DFT results

We ran r2SCAN on a Ga atom (bonded to 5 O; to 4 O without the defect; 3.67 Å from the defect) at an O vacancy (charge +2; the missing O was bonded to 2 In and 2 Ga; nearest metals Ga at 2.3 Å, In at 2.3 Å, Ga at 2.4 Å, In at 2.6 Å and Ga at 3.4 Å) in non-crystalline In-Ga oxide of metal composition In:Ga = 3:1 (remark: not checked against measurements; a learned potential made the glass; includes a lasting rearrangement of the glass; without the cell's charged background, about 0.2 eV higher per unit of positive charge; with the core hole its sign may differ) and found that its Ga 1s BE shift (initial state only) vs. mean Ga BE of the defect-free film is 0.47 eV and its Ga 1s binding energy shift without final-state effects, relative to the same atom in the absence of the defect is 0.54 eV.
We ran r2SCAN on a Ga atom (bonded to 4 O; to 5 O without the defect; 2.04 Å from the defect) at an O vacancy holding two H (charge +2; as one H on metal and a hydroxyl; the missing O was bonded to 3 Ga; nearest metals Ga at 1.9 Å, Ga at 2.0 Å, Ga at 2.1 Å, Zn at 3.0 Å and Ga at 3.1 Å) in non-crystalline Ga-Zn oxide of metal composition Ga:Zn = 5:1 (remark: not checked against measurements; a learned potential made the glass; without the cell's charged background, about 0.2 eV higher per unit of positive charge; with the core hole its sign may differ) and found that its Ga 1s BE shift (initial state only) vs. mean Ga BE of the defect-free film is 0.62 eV and its Ga 1s binding energy shift without final-state effects, relative to the same atom in the absence of the defect is 0.64 eV.